First-principles data

| compound | space group | method | computed band gap [eV] |
|---|---|---|---|
| CdTiGa₂ | P4/mmm | DFT-r2SCAN | 0.00 |